With GGA-PBE, we obtain for hexagonal AgLiO (No. 194) (remark: doubtful) a density of states within about 0.2 eV of the Fermi level of 0.138 states/eV per atom.